First-principles data

- hexagonal GaN, manganese atom occupying a gallium lattice site paired with a zinc atom occupying a gallium lattice site, charge +1, spin 1, about Cs symmetry, nucleus: Mn with 4 N at 1.75 to 1.83 Å, part of the defect and with the most spin: hybrid DFT (HSE06) (remark: transition-metal guests' couplings missed their lab check; the orbital term is left out, and may be large) principal ⁵⁵Mn hyperfine value (smallest in size) -45.6 MHz, principal ⁵⁵Mn hyperfine value (middle in size) -72.9 MHz, principal ⁵⁵Mn hyperfine value (largest in size) -102 MHz, core-polarization part of the isotropic ⁵⁵Mn hyperfine coupling -273 MHz